DFT results

Formula, Space group, System, Functional, Result
MoPtS4, P-3m1, +1% uniaxial strain along [0001], GFN1-xTB (tight binding), density of states within about 0.4 eV of the Fermi energy 0.385 states/eV per atom
β-Li3Sb, -, -, PBEsol, lowest optical phonon frequency at Γ (imaginary shown as negative) 179.6 cm-1